A (110) thin film of ErPd₂Sn (about 9 Å thick) was studied in DFT-PBEsol (remark: doubtful), where its density of states within about 0.2 eV of the Fermi level equals 2.119 states/eV per atom and its spin polarisation near the Fermi level equals -76.98 %.
The (11-20) surface of Ba2NiP (space group R3m) (6.1 Å film) was studied in DFT-HSE06, where its density of states within about 0.2 eV of the Fermi level equals 0.489 states/eV per atom.
Within DFT-PBEsol, the (110) surface of Co₄CuGa₅ (space group P4/mmm, #123) (8.0 Å film) is found to have a density of states within about 0.2 eV of the Fermi level of 0.675 states/eV per atom and a largest spin moment on one atom of 0.330 μB.
The (100) surface of YPdAuAg (space group I4̄m2, #119) (6.2 Å film) was studied in DFT-PBEsol, where its density of states within about 0.2 eV of the Fermi level equals 0.738 states/eV per atom.
TiTe₂ (space group P6₃mc, #186) was studied in LDA (VWN), where its density of states within about 0.2 eV of the Fermi level equals 0.531 states/eV per atom.
The (110) surface of PdNiIn2 (space group Fm-3m) (6.8 Å film) was studied in DFT (LDA), where its density of states within about 0.2 eV of the Fermi level equals 0.619 states/eV per atom.
Within r2SCAN+D3(BJ)-ATM, the (001) surface of NbVMo₃ (space group Cmcm, #63) (8.8 Å film) is found to have a density of states within about 0.2 eV of the Fermi level of 0.708 states/eV per atom.
Within DFT-HSE06, the (100) surface of TiSi (space group Cmmm, #65) (12.6 Å film) (remark: doubtful) is found to have a density of states within about 0.2 eV of the Fermi level of 0.401 states/eV per atom.
The (010) surface of Y2Fe2CSn2 (space group C2/m) (10.1 Å film) was studied in DFT-HSE06, where its density of states within about 0.2 eV of the Fermi level equals 0.324 states/eV per atom, its spin polarisation near the Fermi level equals 32.78 % and its largest spin moment on one atom equals 2.429 μB.
The (112̄0) surface of MgSc₂Pd₄Sn (space group R3̄m, #166) (9.1 Å film) was studied in WC, where its density of states within about 0.2 eV of the Fermi level equals 0.498 states/eV per atom.
W₃Mo₃Al₂ (space group R32, #155) was studied in optPBE-vdW, where its density of states within about 0.2 eV of the Fermi level equals 0.453 states/eV per atom.
Within DFT-HSE06, Zr₂Ti₂CrN₅ (space group I4/mmm, #139) is found to have a density of states within about 0.2 eV of the Fermi level of 0.312 states/eV per atom, a spin polarisation near the Fermi level of 5.58 % and a largest spin moment on one atom of 2.889 μB.
The (112̄0) surface of CoCu₅Sn₆ (space group R3̄, #148) (7.0 Å film) was studied in DFT-PBEsol, where its density of states within about 0.2 eV of the Fermi level equals 0.588 states/eV per atom.
Within DFT-HSE06, the (110) surface of Cu₇Al₃ (space group C2/m, #12) (7.1 Å film) is found to have a density of states within about 0.2 eV of the Fermi level of 0.217 states/eV per atom.
The (100) surface of Pt₂CuIn (space group I4/mmm, #139) (8.1 Å film) was studied in DFT-HSE06, where its density of states within about 0.2 eV of the Fermi level equals 0.288 states/eV per atom.
The (10-10) surface of ScV2B6 (space group P6/mmm) (9.1 Å film) was studied in MVS, where its density of states within about 0.2 eV of the Fermi level equals 0.318 states/eV per atom.
The (010) surface of La3Pt4Ge2 (space group C2/m) (6.5 Å film) was studied in DFT-r2SCAN, where its density of states within about 0.2 eV of the Fermi level equals 0.790 states/eV per atom.
Within DFT-PBEsol, Mg6In2Ga (space group P-62m) is found to have a density of states within about 0.2 eV of the Fermi level of 0.362 states/eV per atom.
The (11-20) surface of Ta3AsP2 (space group P-6m2) (5.0 Å film) was studied in HISS, where its density of states within about 0.2 eV of the Fermi level equals 0.545 states/eV per atom.
Within DFT (LDA), Ru2IrO6 (space group P-3m1) is found to have a density of states within about 0.2 eV of the Fermi level of 0.361 states/eV per atom.
Nb₃In (space group P4/mmm, #123) was studied in DFT-HSE06, where its density of states within about 0.2 eV of the Fermi level equals 0.476 states/eV per atom.
Within DFT-HSE06, the (100) surface of La3Zn2Ga (space group Cmmm) (10.5 Å film) is found to have a density of states within about 0.2 eV of the Fermi level of 0.580 states/eV per atom.
The (110) surface of MgZr₂Rh (space group P4mm, #99) (6.8 Å film) was studied in DFT-HSE06, where its density of states within about 0.2 eV of the Fermi level equals 0.496 states/eV per atom.
The (101̄0) surface of FeAl₆Si₂ (space group P6̄2m, #189) (17.3 Å film) was studied in DFT-r2SCAN, where its density of states within about 0.2 eV of the Fermi level equals 0.260 states/eV per atom.